DFT results

Within DFT (r2SCAN), the Zr-Mn-Ga compound ZrMnGa (Imma, no. 74) is found to have a volume of 17.1 Å³ per atom.